DFT results

When NaCuSe (space group No. 129) is calculated with DFT-LDA, the formation energy is -0.61 eV/atom.

When Sn2HfSiO8 (space group No. 35) is calculated with DFT-LDA (remark: doubtful: it includes the strain energy of another functional's geometry), the formation energy is -2.72 eV/atom.